DFT results

| formula | space group | method | result |
|---|---|---|---|
| La2IrZn | No. 11 | r²SCAN | avg. Bader charge (La) 1.28 e; avg. Bader charge (Ir) -1.91 e; avg. Bader charge (Zn) -0.66 e |
| CsSr2NpO5 | Immm | r2SCAN+U | total magnetic moment per atom 0.00 Bohr magnetons per atom |
| kesterite Ag2ZnGeS4 | I-4 | r²SCAN | bulk modulus B0 66 GPa |
| Cs2LiPuAt6 | No. 225 | r2SCAN+rVV10 | closest Li–At contact distance 3.00 Å; closest Pu–At contact distance 3.15 Å; closest Cs–At contact distance 4.35 Å |
| YSc3Mg4 | P4/mmm | r²SCAN | small-sphere absorption in water over the 400–700 nm range 23 μm²/μm³; small-sphere absorption in water over the 700–1350 nm range 7.0 μm²/μm³ |
| KTl2F8 | No. 12 | HSE | theoretical minimum direct energy gap 3.27 eV; theoretical energy gap including spin-orbit interaction 3.18 eV |
| CuNi2Fe3(PO4)6 | R3 | r2SCAN+U | total magnetic moment per atom 0.42 Bohr magnetons per atom |
| NaZn13-type BaCu13 | - | r²SCAN | free-carrier plasma frequency 5.12 eV; rms band velocity at the Fermi level 6.34 ×10⁵ m/s; ρ·λ 12.6 ×10⁻¹⁶ Ω m² |